SnGeSi$_2$O$_8$ (P2/m, No. 10) / PBE / volume: 9.6 Å3/atom
PbSiAs$_2$ (R3m, No. 160), at 4.5 GPa / rev-vdW-DF2 (remark: doubtful: the cell's symmetry or starting geometry may have kept it from a lower structure) / volume: 25.1 Å3/atom
NbTaGa6 (C2/m) / PBEsol / volume: 15.5 Å3/atom
cubic CsRbAgInI₆ (F-43m) / PET-MAD-S 1.6 (machine-learned potential) / volume: 41.3 Å3/atom
TiTa (Pmmn, No. 59) / PBEsol / volume: 17.3 Å3/atom
Hf$_4$Sn$_2$SiGeO$_{16}$ (P$\bar{4}$m2, No. 115) / PET-OMat-S (machine-learned potential) / volume: 12.4 Å3/atom
Hf$_2$CuAl$_3$ (Cm, No. 8), -2% biaxial strain in the (001) plane / PBEsol / volume: 16.2 Å3/atom
SnSi$_3$CGe$_3$ (Cm, No. 8), -1.5% biaxial strain in the (001) plane / GFN1-xTB (tight binding) / volume: 19.9 Å3/atom